Simulation summary

When rutile vanadium dioxide [P42/mnm] is calculated with GGA-PBE, the average DOS within approximately ±0.2 eV of the Fermi level is 0.511 states/eV per atom and the spin polarisation near the Fermi level is 96.58 %.
Experiment gives WN (phase not stated) a Young's modulus of 390 GPa (single crystal). When hexagonal tungsten mononitride [P-6m2] is calculated with r²SCAN, the average DOS within approximately ±0.2 eV of the Fermi level is 0.491 states/eV per atom, the average vF is 7.316 10⁵ m/s, the isotropic shear modulus μ (Hill approximation) is 182.4 GPa, the polycrystalline Young's modulus (Hill) is 475.1 GPa, the elastic stiffness constant C11 is 685.0 GPa and the elastic stiffness constant C12 is 194.8 GPa.
We ran r²SCAN on RhCuAl4 [Cmmm] and found that its average DOS within approximately ±0.2 eV of the Fermi level is 0.363 states/eV per atom.
We ran GGA-PBEsol on β-Sn [I41/amd] (-2.4% uniaxial strain along [110]) and found that its average DOS within approximately ±0.2 eV of the Fermi level is 0.467 states/eV per atom, its average vF is 12.97 10⁵ m/s, its E_strained − E_unstrained is 3.604 meV atom⁻¹ and its uniaxial stress (tension positive) is -1.863 GPa.
We ran TPSS on Fe3CoB4 [Pm] and found that its average DOS within approximately ±0.2 eV of the Fermi level is 0.632 states/eV per atom, its spin polarisation near the Fermi level is -56.12 % and its max. atomic spin moment ms is 1.492 μB.
When PtPdNi2Si4 [Pm] ((100) plane strained biaxially by +2%) is calculated with PW91, the average DOS within approximately ±0.2 eV of the Fermi level is 0.299 states/eV per atom.
When SnPb2CGe2 [I-4m2] is calculated with RPBE, the average DOS within approximately ±0.2 eV of the Fermi level is 0.336 states/eV per atom.
When PtNiGeSi [Pmn21] ((100) plane strained biaxially by +2.4%) is calculated with PW91 (remark: doubtful: the k-mesh, or the interpolation on it, may be too coarse), the average DOS within approximately ±0.2 eV of the Fermi level is 0.327 states/eV per atom.
We ran rSCAN on LaCuGe [P63/mmc] (constrained to the LaCuSn lattice) (remark: doubtful) and found that its average DOS within approximately ±0.2 eV of the Fermi level is 0.142 states/eV per atom.
When a nanosheet of Hf2Te3S3 is calculated with GGA-PBEsol, the average DOS within approximately ±0.2 eV of the Fermi level is 0.226 states/eV per atom.
We ran GGA-PBEsol on ZrTiSi2 [Pmmm] and found that its average DOS within approximately ±0.2 eV of the Fermi level is 0.539 states/eV per atom and its average vF is 4.322 10⁵ m/s.
When HfCrCN [P3m1] is calculated with PW91, the average DOS within approximately ±0.2 eV of the Fermi level is 0.410 states/eV per atom and the average vF is 3.068 10⁵ m/s.
We ran LDA on TiAl (titanium aluminide) [Cmcm] and found that its average DOS within approximately ±0.2 eV of the Fermi level is 0.792 states/eV per atom and its average vF is 3.198 10⁵ m/s.
We ran GGA-PBE on CoPdSi2 [P21] (ε_biax = +3% in the (100) plane, all other strains zero) and found that its average DOS within approximately ±0.2 eV of the Fermi level is 0.462 states/eV per atom, its E_strained − E_unstrained is 25.59 meV atom⁻¹ and its mean in-plane stress (negative in compression) is 9.639 GPa.
We ran SCAN on HfN [P63/mmc] and found that its average DOS within approximately ±0.2 eV of the Fermi level is 0.245 states/eV per atom.
We ran GGA-PBE on ZrRu2N3 [I4/mmm] (remark: doubtful) and found that its average DOS within approximately ±0.2 eV of the Fermi level is 0.552 states/eV per atom and its spin polarisation near the Fermi level is -12.83 %.